Computed values

| formula | case | functional | remark | result |
|---|---|---|---|---|
| reaction Si2H6* → SiH3SiH2* + H* on Si-terminated CoSi2(111) precovered with 2.7 Me-amd per nm² | 1.49 nm² cell, Me-amd: N,N'-dimethylacetamidinate | harmonic transition-state theory on rev-vdW-DF2 | this method missed its lab check on clean surfaces' barriers; the layer has a lower arrangement that the search missed | log10 of the forward rate constant in s⁻¹ at 200 °C 3.6; log10 of the forward rate constant in s⁻¹ at 300 °C 5.0; log10 of the forward rate constant in s⁻¹ at 400 °C 6.0; log10(s_r) at 300 °C, with s_r the reactive sticking coefficient without blocking by the layer -4.7 |
| reaction Mo(Cp)* + H* → Mo* + CpH* on Mo(110) | - | harmonic transition-state theory on r2SCAN+rVV10//rev-vdW-DF2 | the same calculation in rev-vdW-DF2 missed its lab check on barriers; an adsorbate's ring lies on the surface, and has nearly left its metal; the saddle is only one stage's, and another may be higher; the barrier may be far too high, as the path may not begin at the reactant's lowest pose; DFT didn't follow the whole path | log10 of the forward rate constant in s⁻¹ at 200 °C, per site at unit coverages 1.5; log10 of the forward rate constant in s⁻¹ at 300 °C, per site at unit coverages 3.4; log10 of the forward rate constant in s⁻¹ at 400 °C, per site at unit coverages 4.8 |